Relaxed structures from a DFT study of Mg on Si's site at the Si core of the Lomer edge dislocation in SiC (F-43m)

They can include metastable forms and reference structures, such as a clean host or a free molecule. Learned potentials proposed many of the starting structures, and made any amorphous part.

The defect in the dipole's cell (C280MgSi279, charge +2), relaxed in r2SCAN:
560
Lattice="15.3561 -15.482 -1.5404 15.3562 15.482 1.5401 0 0 12.3218" pbc="T T T"
Si 15.316 -13.822 0.001
C 13.913 -12.656 0.001
C 16.965 -12.729 0.001
Si 15.746 -9.399 0.001
Si 18.821 -9.437 0.003
Si 12.738 -9.324 0.001
Si 9.729 -9.211 0.001
C 14.273 -8.267 -0.001
C 17.306 -8.302 -0.001
C 20.41 -8.322 -0.014
C 8.188 -8.197 0
C 11.27 -8.211 0
Si 6.646 -5.166 0
Si 9.726 -5.166 0
Si 12.736 -5.077 -0.001
Si 15.731 -4.991 -0.001
Si 18.817 -4.945 -0.002
Si 21.966 -4.878 0
Si 25.122 -4.878 0.001
C 8.187 -4.183 0
C 5.175 -4.063 0.001
C 11.198 -4.062 -0.001
C 14.164 -3.907 -0.001
C 17.211 -3.856 -0.002
C 20.337 -3.787 -0.001
C 26.75 -3.788 0.001
C 23.544 -3.69 0
Si 7.033 -1.051 -0.004
Si 9.339 -1.05 -0.004
Si 4.168 -0.689 -0.004
Si 12.204 -0.688 -0.005
Si 1.126 -0.584 0.001
Si 15.246 -0.583 -0.001
Si 18.352 -0.517 -0.002
Si 28.735 -0.518 0.001
Si 21.548 -0.369 -0.001
Si 25.541 -0.369 0.001
C 8.186 2.174 1.335
C 15.067 -14.907 1.542
Si 14.07 -11.568 1.541
Si 17.111 -11.629 1.541
C 18.719 -10.563 1.54
C 15.65 -10.492 1.54
C 12.671 -10.379 1.54
Si 8.187 -7.186 1.54
Si 11.273 -7.19 1.541
Si 14.287 -7.199 1.54
Si 17.323 -7.191 1.54
Si 20.426 -7.192 1.54
Si 23.544 -7.204 1.54
C 6.64 -6.179 1.541
C 9.735 -6.179 1.54
C 12.778 -6.12 1.54
C 15.784 -6.081 1.539
C 18.858 -6.065 1.54
C 21.985 -6.029 1.54
Si 8.186 -3.181 1.539
Si 5.247 -3.023 1.54
Si 11.125 -3.022 1.539
Si 14.04 -2.825 1.54
Si 17.093 -2.759 1.539
Si 20.254 -2.667 1.539
Si 26.834 -2.668 1.541
Si 23.545 -2.539 1.54
C 6.769 -2.055 1.539
C 9.603 -2.055 1.538
C 3.926 -1.763 1.54
C 12.447 -1.762 1.539
C 15.463 -1.668 1.539
C 18.557 -1.61 1.539
C 28.529 -1.611 1.542
C 21.77 -1.478 1.539
C 25.317 -1.479 1.541
Si 6.212 1.4 1.524
Si 10.161 1.4 1.524
Si 3.05 1.597 1.542
Si 13.323 1.598 1.541
Si 16.414 1.66 1.539
Si 19.437 1.753 1.539
Si 27.651 1.753 1.541
Si 22.256 2.077 1.539
Si 24.833 2.077 1.541
C 4.783 2.652 1.543
C 11.591 2.652 1.543
C 14.766 2.753 1.541
C 17.819 2.825 1.54
C 20.706 3.042 1.54
C 26.383 3.043 1.541
C 23.544 3.318 1.54
Si 12.91 6.045 1.544
Si 15.985 6.084 1.542
Si 18.993 6.158 1.54
Si 22.001 6.272 1.54
C 8.187 7.115 1.545
C 11.321 7.16 1.527
C 14.425 7.179 1.54
C 17.458 7.214 1.541
C 20.461 7.272 1.541
Si 18.994 10.406 1.541
Si 12.914 10.537 1.54
Si 15.999 10.491 1.541
C 14.519 11.625 1.541
C 17.566 11.574 1.541
Si 6.589 5.971 1.559
Si 9.786 5.971 1.56
Si 15.316 -13.822 3.082
C 13.913 -12.656 3.081
C 16.965 -12.729 3.081
Si 15.745 -9.399 3.08
Si 18.821 -9.437 3.078
Si 12.738 -9.324 3.081
Si 9.729 -9.211 3.081
C 14.273 -8.267 3.08
C 17.305 -8.301 3.081
C 20.409 -8.322 3.094
C 8.188 -8.197 3.081
C 11.27 -8.21 3.081
Si 6.647 -5.165 3.081
Si 9.726 -5.165 3.081
Si 12.735 -5.076 3.08
Si 15.731 -4.991 3.08
Si 18.817 -4.945 3.081
Si 21.966 -4.878 3.08
Si 25.122 -4.878 3.081
C 8.187 -4.181 3.081
C 5.176 -4.062 3.082
C 11.198 -4.061 3.08
C 14.164 -3.906 3.08
C 17.211 -3.856 3.08
C 20.337 -3.787 3.08
C 26.75 -3.788 3.082
C 23.544 -3.69 3.081
Si 7.035 -1.053 3.081
Si 9.337 -1.052 3.081
Si 4.172 -0.686 3.081
Si 12.199 -0.684 3.08
Si 1.127 -0.584 3.082
Si 15.245 -0.583 3.08
Si 18.351 -0.517 3.079
Si 28.735 -0.518 3.082
Si 21.547 -0.369 3.08
Si 25.541 -0.369 3.082
C 5.895 0.362 3.081
C 10.479 0.363 3.081
C 2.799 0.513 3.082
C 13.575 0.514 3.08
C 16.664 0.576 3.08
C 19.761 0.672 3.08
C 27.326 0.671 3.082
C 22.729 1.065 3.08
C 24.36 1.065 3.081
Mg 8.187 3.677 3.081
Si 4.891 3.794 3.08
Si 11.482 3.794 3.081
Si 14.619 3.853 3.08
Si 17.661 3.915 3.08
Si 20.611 4.093 3.08
Si 26.477 4.093 3.082
Si 23.544 4.282 3.081
C 6.42 4.902 3.08
C 9.954 4.901 3.081
C 13.011 4.919 3.081
C 16.081 4.989 3.081
C 19.061 5.103 3.081
C 22.015 5.266 3.08
C 25.073 5.266 3.081
Si 11.305 8.29 3.081
Si 14.408 8.291 3.082
Si 17.443 8.283 3.081
Si 20.456 8.292 3.081
C 12.872 9.416 3.082
C 15.946 9.4 3.082
C 18.952 9.361 3.082
C 9.745 9.453 3.081
Si 14.637 12.723 3.082
Si 17.689 12.656 3.082
C 16.267 13.813 3.082
C 15.066 -14.907 4.622
Si 14.076 -11.568 4.621
Si 17.126 -11.633 4.62
C 18.761 -10.562 4.619
C 15.664 -10.493 4.62
C 12.676 -10.379 4.621
Si 8.187 -7.186 4.621
Si 11.273 -7.191 4.621
Si 14.288 -7.199 4.62
Si 17.324 -7.191 4.621
Si 20.426 -7.189 4.624
Si 23.543 -7.206 4.614
C 6.639 -6.179 4.621
C 9.735 -6.179 4.621
C 12.779 -6.121 4.62
C 15.785 -6.082 4.621
C 18.859 -6.064 4.625
C 21.987 -6.03 4.622
Si 8.186 -3.181 4.622
Si 5.247 -3.023 4.623
Si 11.125 -3.022 4.621
Si 14.04 -2.825 4.62
Si 17.093 -2.758 4.62
Si 20.255 -2.667 4.62
Si 26.833 -2.667 4.622
Si 23.545 -2.539 4.621
C 6.77 -2.055 4.624
C 9.604 -2.055 4.623
C 3.926 -1.763 4.622
C 12.447 -1.762 4.621
C 15.463 -1.668 4.62
C 18.557 -1.609 4.62
C 28.529 -1.61 4.623
C 21.771 -1.478 4.62
C 25.317 -1.479 4.622
Si 6.211 1.4 4.637
Si 10.161 1.4 4.637
Si 3.05 1.598 4.621
Si 13.323 1.598 4.62
Si 16.414 1.66 4.62
Si 19.437 1.753 4.62
Si 27.65 1.753 4.622
Si 22.256 2.077 4.62
Si 24.833 2.078 4.622
C 4.783 2.652 4.619
C 11.591 2.652 4.619
C 14.766 2.753 4.62
C 17.819 2.825 4.62
C 20.705 3.043 4.62
C 26.383 3.043 4.621
C 23.544 3.318 4.621
Si 6.588 5.971 4.602
Si 9.786 5.971 4.602
Si 12.909 6.045 4.619
Si 15.985 6.084 4.62
Si 18.993 6.159 4.62
Si 22.001 6.272 4.62
C 8.187 7.115 4.616
C 11.321 7.16 4.636
C 14.425 7.179 4.622
C 17.457 7.214 4.622
C 20.461 7.272 4.621
Si 18.994 10.406 4.622
Si 12.914 10.537 4.623
Si 15.999 10.491 4.622
C 14.519 11.625 4.623
C 17.566 11.574 4.622
C 8.188 2.174 4.826
Si 15.316 -13.822 6.162
C 13.915 -12.656 6.162
C 16.968 -12.727 6.161
Si 15.751 -9.399 6.16
Si 18.831 -9.442 6.159
Si 12.74 -9.324 6.161
Si 9.729 -9.211 6.161
C 14.277 -8.268 6.16
C 17.314 -8.306 6.16
C 20.431 -8.35 6.16
C 8.187 -8.198 6.161
C 11.272 -8.211 6.161
Si 6.646 -5.166 6.162
Si 9.726 -5.166 6.161
Si 12.736 -5.077 6.161
Si 15.732 -4.991 6.161
Si 18.818 -4.944 6.162
Si 21.967 -4.878 6.16
Si 25.121 -4.878 6.161
C 8.187 -4.183 6.162
C 5.175 -4.063 6.163
C 11.199 -4.062 6.161
C 14.165 -3.907 6.161
C 17.212 -3.856 6.161
C 20.338 -3.787 6.161
C 26.749 -3.788 6.163
C 23.544 -3.69 6.162
Si 7.033 -1.05 6.166
Si 9.339 -1.05 6.165
Si 4.167 -0.689 6.166
Si 12.204 -0.687 6.165
Si 1.126 -0.583 6.163
Si 15.246 -0.582 6.16
Si 18.352 -0.517 6.16
Si 28.735 -0.517 6.163
Si 21.548 -0.368 6.16
Si 25.541 -0.368 6.162
C 5.876 0.353 6.173
C 10.498 0.353 6.173
C 2.796 0.513 6.162
C 13.578 0.513 6.16
C 16.665 0.576 6.16
C 19.761 0.672 6.16
C 27.326 0.671 6.162
C 22.729 1.066 6.16
C 24.36 1.066 6.162
Si 8.187 3.614 6.165
Si 4.908 3.76 6.157
Si 11.465 3.76 6.157
Si 14.604 3.849 6.159
Si 17.654 3.914 6.16
Si 20.608 4.094 6.16
Si 26.48 4.094 6.162
Si 23.544 4.282 6.161
C 6.595 4.787 6.153
C 9.78 4.787 6.154
C 12.969 4.92 6.16
C 16.067 4.989 6.161
C 19.055 5.103 6.161
C 22.013 5.266 6.161
C 25.074 5.266 6.161
Si 11.304 8.292 6.165
Si 14.406 8.291 6.162
Si 17.442 8.283 6.162
Si 20.456 8.292 6.161
C 12.871 9.417 6.167
C 15.945 9.399 6.163
C 18.952 9.361 6.162
C 9.744 9.452 6.163
Si 14.637 12.723 6.163
Si 17.688 12.656 6.162
C 16.267 13.813 6.163
C 15.067 -14.906 7.702
Si 14.077 -11.568 7.702
Si 17.127 -11.633 7.702
C 18.762 -10.562 7.701
C 15.665 -10.492 7.701
C 12.677 -10.379 7.701
Si 8.187 -7.186 7.701
Si 11.275 -7.191 7.701
Si 14.29 -7.201 7.701
Si 17.328 -7.194 7.701
Si 20.436 -7.201 7.701
Si 23.544 -7.203 7.701
C 6.639 -6.181 7.701
C 9.736 -6.181 7.701
C 12.78 -6.122 7.7
C 15.789 -6.084 7.7
C 18.866 -6.073 7.7
C 21.988 -6.033 7.701
Si 8.186 -3.183 7.703
Si 5.247 -3.024 7.703
Si 11.126 -3.024 7.702
Si 14.041 -2.826 7.702
Si 17.093 -2.757 7.7
Si 20.255 -2.667 7.7
Si 26.833 -2.667 7.702
Si 23.545 -2.538 7.701
C 6.769 -2.058 7.704
C 9.604 -2.057 7.703
C 3.924 -1.766 7.704
C 12.449 -1.764 7.703
C 15.463 -1.668 7.7
C 18.558 -1.609 7.7
C 28.529 -1.61 7.703
C 21.771 -1.478 7.701
C 25.317 -1.478 7.702
Si 6.22 1.423 7.702
Si 10.152 1.424 7.703
Si 3.048 1.596 7.701
Si 13.325 1.596 7.7
Si 16.413 1.66 7.7
Si 19.436 1.754 7.7
Si 27.651 1.754 7.703
Si 22.255 2.078 7.7
Si 24.833 2.078 7.702
C 8.187 2.381 7.704
C 4.78 2.653 7.701
C 11.595 2.652 7.701
C 14.763 2.754 7.701
C 17.817 2.826 7.701
C 20.705 3.043 7.701
C 26.384 3.043 7.702
C 23.544 3.319 7.701
Si 6.623 5.955 7.696
Si 9.752 5.955 7.697
Si 12.9 6.04 7.7
Si 15.979 6.083 7.701
Si 18.99 6.158 7.7
Si 22.001 6.271 7.701
C 8.187 7.115 7.7
C 11.3 7.132 7.702
C 14.416 7.175 7.702
C 17.453 7.213 7.702
C 20.459 7.271 7.701
Si 18.993 10.405 7.702
Si 12.913 10.537 7.704
Si 15.998 10.491 7.703
C 14.518 11.625 7.704
C 17.565 11.574 7.703
Si 15.316 -13.822 9.243
C 13.915 -12.655 9.242
C 16.968 -12.727 9.242
Si 15.751 -9.4 9.242
Si 18.831 -9.442 9.243
Si 12.741 -9.324 9.242
Si 9.73 -9.211 9.242
C 14.277 -8.268 9.241
C 17.314 -8.306 9.241
C 20.431 -8.35 9.241
C 8.188 -8.198 9.242
C 11.272 -8.211 9.241
Si 6.646 -5.167 9.241
Si 9.726 -5.167 9.241
Si 12.737 -5.078 9.24
Si 15.733 -4.992 9.24
Si 18.818 -4.944 9.238
Si 21.967 -4.878 9.241
Si 25.121 -4.878 9.242
C 8.187 -4.185 9.241
C 5.174 -4.065 9.242
C 11.199 -4.064 9.241
C 14.166 -3.909 9.24
C 17.212 -3.856 9.238
C 20.338 -3.787 9.24
C 26.749 -3.788 9.242
C 23.544 -3.69 9.241
Si 7.034 -1.049 9.242
Si 9.338 -1.048 9.241
Si 4.173 -0.685 9.242
Si 12.198 -0.684 9.241
Si 1.127 -0.584 9.243
Si 15.245 -0.583 9.24
Si 18.352 -0.517 9.24
Si 28.735 -0.517 9.243
Si 21.548 -0.368 9.24
Si 25.541 -0.368 9.243
C 5.894 0.367 9.242
C 10.48 0.368 9.242
C 2.799 0.513 9.242
C 13.575 0.514 9.241
C 16.663 0.576 9.241
C 19.76 0.672 9.241
C 27.327 0.672 9.243
C 22.728 1.066 9.241
C 24.36 1.066 9.242
Si 8.187 3.607 9.242
Si 4.907 3.76 9.242
Si 11.466 3.76 9.242
Si 14.603 3.849 9.241
Si 17.653 3.915 9.241
Si 20.608 4.094 9.24
Si 26.48 4.094 9.242
Si 23.544 4.283 9.241
C 6.598 4.786 9.241
C 9.777 4.786 9.242
C 12.968 4.919 9.242
C 16.066 4.989 9.242
C 19.055 5.103 9.242
C 22.013 5.266 9.241
C 25.075 5.266 9.242
Si 11.295 8.28 9.242
Si 14.403 8.288 9.242
Si 17.44 8.282 9.242
Si 20.455 8.291 9.241
C 9.743 9.449 9.242
C 12.864 9.409 9.242
C 15.941 9.397 9.242
C 18.95 9.36 9.242
Si 14.637 12.724 9.243
Si 17.687 12.655 9.244
C 16.267 13.813 9.243
C 15.066 -14.907 10.783
Si 14.076 -11.568 10.783
Si 17.126 -11.633 10.784
C 18.761 -10.562 10.783
C 15.664 -10.492 10.782
C 12.676 -10.379 10.782
Si 8.187 -7.186 10.782
Si 11.274 -7.191 10.782
Si 14.289 -7.2 10.781
Si 17.325 -7.191 10.78
Si 20.427 -7.189 10.778
Si 23.544 -7.206 10.789
C 6.639 -6.18 10.782
C 9.735 -6.18 10.782
C 12.779 -6.121 10.781
C 15.786 -6.082 10.78
C 18.859 -6.064 10.776
C 21.987 -6.03 10.78
Si 8.186 -3.183 10.78
Si 5.247 -3.024 10.781
Si 11.126 -3.024 10.78
Si 14.041 -2.827 10.779
Si 17.094 -2.759 10.78
Si 20.255 -2.667 10.78
Si 26.833 -2.667 10.782
Si 23.545 -2.539 10.782
C 6.769 -2.058 10.78
C 9.604 -2.057 10.779
C 3.924 -1.766 10.78
C 12.449 -1.764 10.779
C 15.463 -1.668 10.78
C 18.557 -1.61 10.78
C 28.529 -1.61 10.783
C 21.771 -1.478 10.781
C 25.317 -1.479 10.782
Si 6.22 1.423 10.781
Si 10.152 1.424 10.781
Si 3.048 1.595 10.783
Si 13.325 1.596 10.782
Si 16.413 1.66 10.781
Si 19.436 1.754 10.78
Si 27.651 1.754 10.783
Si 22.255 2.078 10.78
Si 24.833 2.078 10.783
C 8.188 2.381 10.779
C 4.78 2.653 10.782
C 11.595 2.652 10.782
C 14.763 2.754 10.782
C 17.817 2.826 10.781
C 20.705 3.043 10.781
C 26.384 3.043 10.782
C 23.544 3.319 10.782
Si 6.623 5.955 10.786
Si 9.752 5.955 10.787
Si 12.9 6.04 10.784
Si 15.979 6.083 10.782
Si 18.99 6.158 10.781
Si 22.001 6.271 10.781
C 8.187 7.115 10.783
C 11.3 7.132 10.783
C 14.416 7.175 10.783
C 17.453 7.213 10.783
C 20.459 7.271 10.782
Si 18.992 10.405 10.782
Si 12.913 10.537 10.781
Si 15.997 10.49 10.782
C 14.518 11.625 10.782
C 17.564 11.572 10.782
C 5.876 0.352 12.31
C 10.498 0.353 12.31
C 2.796 0.512 12.323
C 13.578 0.513 12.322
C 16.665 0.576 12.321
C 19.761 0.672 12.321
C 27.326 0.671 12.323
C 22.729 1.065 12.321
C 24.36 1.065 12.322
Si 8.187 3.614 12.318
Si 4.908 3.76 12.326
Si 11.466 3.76 12.326
Si 14.604 3.849 12.323
Si 17.654 3.914 12.321
Si 20.608 4.094 12.321
Si 26.48 4.094 12.323
Si 23.544 4.282 12.322
C 6.595 4.787 12.329
C 9.78 4.787 12.33
C 12.969 4.92 12.324
C 16.067 4.989 12.323
C 19.056 5.103 12.322
C 22.013 5.266 12.322
C 25.075 5.266 12.322
Si 11.305 8.292 12.32
Si 14.406 8.291 12.322
Si 17.442 8.283 12.322
Si 20.456 8.292 12.322
C 12.871 9.417 12.318
C 15.944 9.399 12.322
C 18.951 9.36 12.323
C 9.744 9.452 12.321
Si 14.636 12.723 12.323
Si 17.687 12.655 12.321
C 16.267 13.812 12.323
